{"compound": "wurtz-stannite Li₂CdSiS₄", "system": "N-on-S substitution, site 2a: 0 0.69 0.34", "method": "DD-RSH-CAM", "acceptor ionization energy (−1/0) [eV]": 1.94, "acceptor level (−1/0) below E_c [eV]": 2.83}
{"compound": "diamond-cubic C", "system": "Agᵢ diffusion, neutral, unpaired electrons: 3", "method": "RPA+ on HSE06's orbitals", "remark": "If the spin changes on the way, to 1 unpaired electrons, the barrier in r2SCAN could be as low as 4.51 eV; If the spin changes on the way, to 1 unpaired electrons, the barrier in HSE06 could be as low as 4.36 eV; The program warned of lost_moment", "migration barrier in all three dimensions [eV]": 5.88}